* the gas-phase reaction ZrCp(OMe)3 → ZrCp(OMe)2 + OMe: a collision-limit estimate on ωB97M(2)//PBE0-D3(BJ) (remark: not checked against measurements) upper bound on log10(k∞/s⁻¹) at 200 °C -29.6, upper bound on log10(k∞/s⁻¹) at 300 °C -21.0, upper bound on log10(k∞/s⁻¹) at 400 °C -14.9
* gas-phase dissociative electron attachment e⁻ + Ta(NtBu)H → TaH + NtBu⁻: CCSD(T)//ωB97X-D3(BJ) (remark: not checked against measurements; a ground state's spin is unsure; lacks the spin-orbit correction) thermochemical onset at 0 K 5.96 eV
* Sc vacancy on Al-terminated L12 Al3Sc(110), bulk-truncated surface, most stable termination: r2SCAN meta-GGA (remark: not checked against measurements; a lower path may exist) Vineyard frequency prefactor, hop along [001] 490 THz, magnitude of the imaginary frequency at the saddle point, along [001] 1.7 THz
* the reactant complex of the gas-phase ligand exchange Cu(iPr-amd) + BH3 → CuH + BH2N(C(CH3)(NCH(CH3)2))(CH(CH3)2), singlet; iPr-amd: N,N'-diisopropylacetamidinate: PBE0-D3(BJ)//ωB97X-D3(BJ) (remark: not checked against measurements) H$_{rel}$ (298 K, separated reactants as zero) -132.5 kJ mol⁻¹
* alpha-cristobalite SiO$_2$ (101) surface, single silanol coverage 4.9 /nm², reaction O-MoCl4* + SiH4 → O-MoHCl3* + SiH3Cl (ligand swap with a co-reactant; following O-H* + MoCl5 → O-MoCl4* + HCl; the grafted Mo is bonded to one O of the surface), lateral cell area of 1.63 nm²: transition-state theory on RPBE//r2SCAN+rVV10 (remark: not checked against measurements) log10 of the reaction rate per free site in s⁻¹ from the gas at 1 Torr and 100 °C -12.4, log10 of the reaction rate per free site in s⁻¹ from the gas at 1 Torr and 200 °C -9.3, log10 of the reaction rate per free site in s⁻¹ from the gas at 1 Torr and 300 °C -7.3, log10 of the reaction rate per free site in s⁻¹ from the gas at 1 Torr and 400 °C -5.8
* 3C-silicon carbide (F$\bar{4}$3m, no. 216), interstitial zinc, most stable configuration on the diffusion path: DFT (PBEsol) (remark: not checked against measurements) ΔV$_{rel}$ (q = +2, E$_F$ = E$_V$) 12.4 Å^3, Ω$_{rel}$ for q = +2 with E$_F$ at the conduction-band minimum 11.1 Å^3
* bare Ru(0001) slab, dicarbonyl(cyclopentadienyl)(ethyl)ruthenium adsorbed on a full inhibitor layer of acetic acid (bound by AcOH → C2H3O2* + ½ H2; 7.6 per nm²), supercell area 1.57 nm², p$_{gas}$ = 10 Pa: transition-state theory on rev-vdW-DF2//r2SCAN+rVV10 (remark: not checked against measurements; with estimated vibrations) lg θ$_{eq}$ for molecular adsorption at 250 °C, with no reactions considered -11.1
* SiH$_2$Cl$_2$ on C(100)-(2×1):H with one H per dimer carbon, molecular adsorbate, areal density 0.99 nm⁻²: RPBE-D3//r2SCAN+rVV10 (remark: not checked against measurements) binding energy to the surface (negative if bound) -0.29 eV
* an O vacancy in a stack of amorphous HfO2 between TiN(001) electrodes, 7.0 Å from the electrode's outer plane at interface 1, in the amorphous HfO2, at a site bonded to 3 Hf, 8.6×10¹³ per cm²: LAK (remark: one site in one model) defect charge state with E$_F$ aligned to the electrode Fermi level 0.00 e, Bader electrons gained by the electrode from the defect 0.02
* fluorosilicate glass (SiOF) with 7% F (modelled as Si36F8O68), reaction Si-F + HCl → Si-Cl + HF of one molecule with one Si-F bond, at one 1.58 Å bond picked for a low product, with the attacked Si bonded to 1 F and 3 O, and the leaving F to 1 Si: r2SCAN+rVV10 (remark: the glass is a bond-switching model) change in zero-point energy on forming the prereaction complex from the gas-phase molecule and the empty glass 0.03 eV, zero-point correction to E$_{TS}$, with the free gas and the empty glass as reference 0.00 eV, zero-point vibrational energy correction to ΔE$_{rxn}$ (from the separated molecule and glass, by-product taken out to the gas phase) 0.03 eV
* aqueous-phase reaction SiH$_2$(OH)-Si(GeH$_3$)$_3$ + F⁻ (Si–Si cleavage, SiGe cluster model), associative attack at 1 molar etchant, with 3 more water molecules included explicitly: r2SCAN-D4/SMD//B3LYP-D4 (remark: this method missed its lab check; in ωB97M-V/SMD it lies below a neighboring minimum, so is no barrier from that side) G$_{rel}$ of the second TS (Si–Si bond rupture, 25 °C, zero at the isolated reactants) 30.4 kJ mol⁻¹
* reaction [NbOCl(OH)3(H2O)]⁻(aq) ⇌ [NbOCl(OH)4]²⁻(aq) + H⁺(aq): ωB97M-V/SMD//B3LYP-D4 with 12 explicit outer waters (remark: this method missed its lab check; the method's mean absolute error on like measurements is 1.6 log units; a species often fell apart among outer waters) pKa (25 °C) 8.6, standard reaction Gibbs energy at 25 °C 48.8 kJ mol⁻¹